According to r²SCAN, Ga2GeS in I-42d has a κph,a (300 K, r2SCAN BTE) of 9.35 W/(m K), a lattice thermal cond. κ_latt ∥ b (T = 300 K, r2SCAN, Boltzmann eq.) of 9.35 W/(m K), a c-axis lattice thermal conductivity at room temperature from the Boltzmann transport equation with r2SCAN of 9.37 W/(m K), a r2SCAN BTE mean free path Λ50 at 50% thermal conductivity accumulation at room temperature of 109.3 nm, a κL (avg., isotopically pure, 300 K, r2SCAN-BTE) of 9.52 W/(m K) and a four-phonon scattering rate of heat-carrying phonons normalized to their total rate at room temperature (Boltzmann equation, r2SCAN functional) of 7.9 %. According to r²SCAN, Mg2CdZnSe4 in I-42m has a κph,a (300 K, r2SCAN BTE) of 8.12 W/(m K), a lattice thermal cond. κ_latt ∥ b (T = 300 K, r2SCAN, Boltzmann eq.) of 8.12 W/(m K), a c-axis lattice thermal conductivity at room temperature from the Boltzmann transport equation with r2SCAN of 6.60 W/(m K), a r2SCAN BTE mean free path Λ50 at 50% thermal conductivity accumulation at room temperature of 119.6 nm, a κL (avg., isotopically pure, 300 K, r2SCAN-BTE) of 7.91 W/(m K) and a four-phonon scattering rate of heat-carrying phonons normalized to their total rate at room temperature (Boltzmann equation, r2SCAN functional) of 16.0 %. According to r2SCAN+rVV10, K4ZnAs2 in R-3m has a κph,a (300 K, r2SCAN BTE) of 1.43 W/(m K), a lattice thermal cond. κ_latt ∥ b (T = 300 K, r2SCAN, Boltzmann eq.) of 1.43 W/(m K), a c-axis lattice thermal conductivity at room temperature from the Boltzmann transport equation with r2SCAN of 1.15 W/(m K), a r2SCAN BTE mean free path Λ50 at 50% thermal conductivity accumulation at room temperature of 13.4 nm, a κL (avg., isotopically pure, 300 K, r2SCAN-BTE) of 1.34 W/(m K) and a four-phonon scattering rate of heat-carrying phonons normalized to their total rate at room temperature (Boltzmann equation, r2SCAN functional) of 11.3 %. At the r²SCAN level, ZnIn2GeN4 in I-42m shows a κph,a (300 K, r2SCAN BTE) of 38.94 W/(m K), a lattice thermal cond. κ_latt ∥ b (T = 300 K, r2SCAN, Boltzmann eq.) of 38.94 W/(m K), a c-axis lattice thermal conductivity at room temperature from the Boltzmann transport equation with r2SCAN of 38.95 W/(m K), a r2SCAN BTE mean free path Λ50 at 50% thermal conductivity accumulation at room temperature of 204.4 nm, a κL (avg., isotopically pure, 300 K, r2SCAN-BTE) of 40.29 W/(m K) and a four-phonon scattering rate of heat-carrying phonons normalized to their total rate at room temperature (Boltzmann equation, r2SCAN functional) of 4.3 %. At the r²SCAN level, HfMoN2 in Pnma (remark: without scattering by electrons; metallic, and in good metals electrons carry most of the heat; the lattice part leaves out scattering by electrons, so may be too high) shows a κph,a (300 K, r2SCAN BTE) of 9.59 W/(m K), a lattice thermal cond. κ_latt ∥ b (T = 300 K, r2SCAN, Boltzmann eq.) of 22.12 W/(m K), a c-axis lattice thermal conductivity at room temperature from the Boltzmann transport equation with r2SCAN of 9.82 W/(m K), a κL (avg., isotopically pure, 300 K, r2SCAN-BTE) of 14.72 W/(m K) and a largest principal value of the r2SCAN BTE lattice thermal conductivity tensor at room temperature of 22.12 W/(m K). At the r²SCAN level, InSbO4 in P2/c shows a κph,a (300 K, r2SCAN BTE) of 17.58 W/(m K), a lattice thermal cond. κ_latt ∥ b (T = 300 K, r2SCAN, Boltzmann eq.) of 14.41 W/(m K), a c-axis lattice thermal conductivity at room temperature from the Boltzmann transport equation with r2SCAN of 19.48 W/(m K), a r2SCAN BTE mean free path Λ50 at 50% thermal conductivity accumulation at room temperature of 67.5 nm, a κL (avg., isotopically pure, 300 K, r2SCAN-BTE) of 17.27 W/(m K) and a four-phonon scattering rate of heat-carrying phonons normalized to their total rate at room temperature (Boltzmann equation, r2SCAN functional) of 3.3 %. According to r2SCAN+rVV10, GeS2 in P63mc has a κph,a (300 K, r2SCAN BTE) of 13.08 W/(m K), a lattice thermal cond. κ_latt ∥ b (T = 300 K, r2SCAN, Boltzmann eq.) of 13.08 W/(m K), a c-axis lattice thermal conductivity at room temperature from the Boltzmann transport equation with r2SCAN of 1.86 W/(m K), a r2SCAN BTE mean free path Λ50 at 50% thermal conductivity accumulation at room temperature of 36.0 nm, a κL (avg., isotopically pure, 300 K, r2SCAN-BTE) of 9.47 W/(m K) and a four-phonon scattering rate of heat-carrying phonons normalized to their total rate at room temperature (Boltzmann equation, r2SCAN functional) of 3.9 %. According to r²SCAN, ScAl3N4 in Cm has a κph,a (300 K, r2SCAN BTE) of 77.32 W/(m K), a lattice thermal cond. κ_latt ∥ b (T = 300 K, r2SCAN, Boltzmann eq.) of 108.72 W/(m K), a c-axis lattice thermal conductivity at room temperature from the Boltzmann transport equation with r2SCAN of 74.76 W/(m K), a r2SCAN BTE mean free path Λ50 at 50% thermal conductivity accumulation at room temperature of 133.1 nm, a κL (avg., isotopically pure, 300 K, r2SCAN-BTE) of 86.33 W/(m K) and a four-phonon scattering rate of heat-carrying phonons normalized to their total rate at room temperature (Boltzmann equation, r2SCAN functional) of 2.0 %. According to r2SCAN+rVV10, K4BeAs2 in R-3m has a κph,a (300 K, r2SCAN BTE) of 1.48 W/(m K), a lattice thermal cond. κ_latt ∥ b (T = 300 K, r2SCAN, Boltzmann eq.) of 1.48 W/(m K), a c-axis lattice thermal conductivity at room temperature from the Boltzmann transport equation with r2SCAN of 1.25 W/(m K), a r2SCAN BTE mean free path Λ50 at 50% thermal conductivity accumulation at room temperature of 14.0 nm, a κL (avg., isotopically pure, 300 K, r2SCAN-BTE) of 1.41 W/(m K) and a four-phonon scattering rate of heat-carrying phonons normalized to their total rate at room temperature (Boltzmann equation, r2SCAN functional) of 13.1 %. At the r²SCAN level, M-type LuTaO4 in C2/c shows a κph,a (300 K, r2SCAN BTE) of 6.79 W/(m K), a lattice thermal cond. κ_latt ∥ b (T = 300 K, r2SCAN, Boltzmann eq.) of 4.25 W/(m K), a c-axis lattice thermal conductivity at room temperature from the Boltzmann transport equation with r2SCAN of 6.57 W/(m K), a r2SCAN BTE mean free path Λ50 at 50% thermal conductivity accumulation at room temperature of 22.1 nm, a κL (avg., isotopically pure, 300 K, r2SCAN-BTE) of 5.76 W/(m K) and a four-phonon scattering rate of heat-carrying phonons normalized to their total rate at room temperature (Boltzmann equation, r2SCAN functional) of 5.1 %. At the r2SCAN+rVV10 level, Cd2Zn2TeS3 in C2 shows a κph,a (300 K, r2SCAN BTE) of 6.27 W/(m K), a lattice thermal cond. κ_latt ∥ b (T = 300 K, r2SCAN, Boltzmann eq.) of 6.35 W/(m K), a c-axis lattice thermal conductivity at room temperature from the Boltzmann transport equation with r2SCAN of 6.79 W/(m K), a r2SCAN BTE mean free path Λ50 at 50% thermal conductivity accumulation at room temperature of 140.7 nm, a κL (avg., isotopically pure, 300 K, r2SCAN-BTE) of 6.69 W/(m K) and a four-phonon scattering rate of heat-carrying phonons normalized to their total rate at room temperature (Boltzmann equation, r2SCAN functional) of 19.9 %. According to r²SCAN, Bi2In4S9 in P-3c1 has a κph,a (300 K, r2SCAN BTE) of 1.47 W/(m K), a lattice thermal cond. κ_latt ∥ b (T = 300 K, r2SCAN, Boltzmann eq.) of 1.47 W/(m K), a c-axis lattice thermal conductivity at room temperature from the Boltzmann transport equation with r2SCAN of 2.01 W/(m K), a r2SCAN BTE mean free path Λ50 at 50% thermal conductivity accumulation at room temperature of 36.3 nm, a κL (avg., isotopically pure, 300 K, r2SCAN-BTE) of 1.66 W/(m K) and a four-phonon scattering rate of heat-carrying phonons normalized to their total rate at room temperature (Boltzmann equation, r2SCAN functional) of 7.9 %. According to r²SCAN, EuIr2P2 in P3221 (remark: without scattering by spins) has a κph,a (300 K, r2SCAN BTE) of 4.34 W/(m K), a lattice thermal cond. κ_latt ∥ b (T = 300 K, r2SCAN, Boltzmann eq.) of 4.34 W/(m K), a c-axis lattice thermal conductivity at room temperature from the Boltzmann transport equation with r2SCAN of 7.96 W/(m K), a κL (avg., isotopically pure, 300 K, r2SCAN-BTE) of 5.59 W/(m K) and a largest principal value of the r2SCAN BTE lattice thermal conductivity tensor at room temperature of 7.96 W/(m K). At the r2SCAN+rVV10 level, SnP2S6 in R3 shows a κph,a (300 K, r2SCAN BTE) of 7.57 W/(m K), a lattice thermal cond. κ_latt ∥ b (T = 300 K, r2SCAN, Boltzmann eq.) of 7.57 W/(m K), a c-axis lattice thermal conductivity at room temperature from the Boltzmann transport equation with r2SCAN of 1.52 W/(m K), a r2SCAN BTE mean free path Λ50 at 50% thermal conductivity accumulation at room temperature of 75.4 nm, a κL (avg., isotopically pure, 300 K, r2SCAN-BTE) of 5.62 W/(m K) and a four-phonon scattering rate of heat-carrying phonons normalized to their total rate at room temperature (Boltzmann equation, r2SCAN functional) of 6.6 %. At the r²SCAN level, SrLaNiRuO6 in Pc (remark: without scattering by spins) shows a κph,a (300 K, r2SCAN BTE) of 4.10 W/(m K), a lattice thermal cond. κ_latt ∥ b (T = 300 K, r2SCAN, Boltzmann eq.) of 3.61 W/(m K), a c-axis lattice thermal conductivity at room temperature from the Boltzmann transport equation with r2SCAN of 4.14 W/(m K), a κL (avg., isotopically pure, 300 K, r2SCAN-BTE) of 3.97 W/(m K) and a largest principal value of the r2SCAN BTE lattice thermal conductivity tensor at room temperature of 4.17 W/(m K). At the r²SCAN level, AlSiP in R3m shows a κph,a (300 K, r2SCAN BTE) of 89.92 W/(m K), a lattice thermal cond. κ_latt ∥ b (T = 300 K, r2SCAN, Boltzmann eq.) of 89.92 W/(m K), a c-axis lattice thermal conductivity at room temperature from the Boltzmann transport equation with r2SCAN of 68.84 W/(m K), a r2SCAN BTE mean free path Λ50 at 50% thermal conductivity accumulation at room temperature of 218.1 nm, a κL (avg., isotopically pure, 300 K, r2SCAN-BTE) of 84.19 W/(m K) and a four-phonon scattering rate of heat-carrying phonons normalized to their total rate at room temperature (Boltzmann equation, r2SCAN functional) of 7.0 %.